Calculated properties

a single Rh adatom at a B step (with a triangular microfacet) of Cu(111) by r²SCAN+rVV10 (remark: this method missed its lab check on barriers; the adatom is metastable, as it's lower once it enters or rearranges the surface) => upper-terrace surface diffusion activation energy, hop mechanism 0.040 eV, Ed for hopping along the lower side of the step edge 0.431 eV, interlayer hopping barrier Ea, upper step edge → lower terrace 0.810 eV, EES (hopping), descent saddle relative to terrace saddle 0.711 eV, Ea for step descent by exchange (initial state at the upper step edge) 0.011 eV, EES (exchange), descent saddle relative to terrace saddle -0.088 eV